Simulation summary

Task: estimate the LDA on r2SCAN+rVV10 geometries result for a freestanding (10-10)-oriented film of wurtzite ZnO (P63mc, 6 cation layers thick) (2×1 in-plane supercell, bare slab, 1 Ga replacing Zn plus 1 N replacing O in a 34 Å² cell, dopants in the topmost cation layer) (remark: not checked against measurements).
Answer: solution energy (taking up β-Ga2O3 and NH3 and giving off wurtzite ZnO and H2O) 0.697 eV per Ga and change on doping in the vacuum-level step (face near the dopants minus far face) -0.31 eV

Task: estimate the RPBE//rev-vdW-DF2 result for MoO2(acac)2 adsorbed on Mo(110) precovered with 9.1 NH per nm² (1.75 nm² cell, acac: acetylacetonate) (remark: the same calculation in rev-vdW-DF2 missed its lab check on clean surfaces; the layer rearranges into a higher form than its reference, and a lower one may exist; an adsorbed state may be short-lived; the layer has a lower arrangement that the search missed).
Answer: change in adsorption energy from the clean surface (positive if weaker) 1.98 eV

Task: estimate the DFT (LDA) result for 1L In2SeTe2 (α-In2Se3 prototype, bottom→top Se-In-Te-In-Te) (reversed state with the fourfold cation uppermost, in-plane lattice held at the polar value, polar state having the fourfold cation beneath) (remark: not checked against measurements).
Answer: valence band maximum relative to the vacuum above -4.688 eV and conduction band minimum relative to the vacuum above -4.072 eV

Q: What does DFT (LDA) give for a perovskite SrTiO3/SrSnO3 (110) superlattice (1/1 cation-layer stacking, stress-free) (remark: not checked against measurements)?
A: The energy relative to 0.5 perovskite SrTiO3 + 0.5 perovskite SrSnO3 is 65.7 meV per formula unit.

Q: What does rev-vdW-DF2 give for the band of the W-F stretch of F bonded to Ru and W (the higher in wavenumber of 2 such; one mode per cell) at the reacting site after the step WF6 → WF5* + F* on bare Ru(0001) surface (A_cell = 1.0 nm²) (remark: the product may have lower forms)?
A: The mean length of the stretching bonds is 2.038 Å.

Task: estimate the DFT-PBEsol result for the band of the antisymmetric Hf-O stretch of OH bonded to Hf (mixed with the bend of OH bonded to Hf; one mode per cell) at the reacting site before the step O-Hf(C5H5)(OH)2* + H2O → O-Hf(OH)3* + CpH (earlier: HfCp(NMe2)3 binds at O-H and loses NMe2 as HNMe2, then H2O replaces the grafted group's NMe2 with OH, releasing HNMe2 (twice)) on α-cristobalite SiO2(101) surface with 4.9 single silanol groups per nm² (A_cell = 1.6 nm²) (remark: such values missed their lab check in r2SCAN+rVV10).
Answer: harmonic wavenumber 581 cm-1

Q: What does DFT-PBEsol give for an interstitial vanadium atom in rhombohedral LaAlO3 [No. 167] (in the most stable geometry along its diffusion pathway) (remark: rough, as the host's stress is far from linear; a rival form or path lies close; the supercell may bias an open shell's anisotropy; not checked against measurements)?
A: The lowest principal value of the elastic dipole (positive if it expands the crystal) (charge +2, Fermi level at the valence band top) is 15.8 eV, the middle principal value of the elastic dipole (positive if it expands the crystal) (charge +2, Fermi level at the valence band top) is 20.5 eV and the highest principal value of the elastic dipole (positive if it expands the crystal) (charge +2, Fermi level at the valence band top) is 32.5 eV.

Q: What does r2SCAN on r2SCAN+rVV10 geometries give for a surface As atom (bonded to 2 Ga and As; 1.0 Å above the adsorbate-free surface's top heavy atom) beside reacted SF6 (split into F3S (with no bond to the surface) and 3 × F (on Ga)) on pristine GaAs (110) facet (θ = 0.74 nm⁻²) (remark: other products may be lower)?
A: The Bader charge of As (ground state) is -0.28 e and the Bader charge of As (with the core hole, counting its charge) is -0.43 e.